Computed values

SiO₂/Si(001) interface, Si atom (bonded to 1 O at 1.69 Å and 3 Si at 2.35 to 2.36 Å; 1.8 Å from the defect's centre; 0.7 Å into the Si from the interface) at a regular Si-Si bond with added H (charge -1; 0.3 Å into the amorphous SiO2 from the interface) in a stack by r2SCAN ΔSCF on HSE06 geometries (remark: atoms' shifts narrowly missed their lab check; one small model of the interface; the passivant doesn't stay bonded at the defect; the frozen core made Si's shifts 12% too large in test molecules) -> ΔEB(Si 2p) relative to the same atom in the defect-free system -0.41 eV